First-principles data

HSE06 gives a complex of Be substituting for Ga and Ca substituting for Ga in GaN (charge -1, spin 1/2, about C1 symmetry, nucleus: Ca with 4 N at 2.20 to 2.25 Å, part of the defect, 2.25 Å from the atom with the most spin) (remark: the isotropic part lacks core polarization) a smallest principal ⁴³Ca hyperfine interaction constant by absolute value of -17.4 MHz, an intermediate-magnitude principal value of the ⁴³Ca hyperfine tensor of -17.4 MHz and a largest principal ⁴³Ca hyperfine interaction constant by absolute value of -38.0 MHz.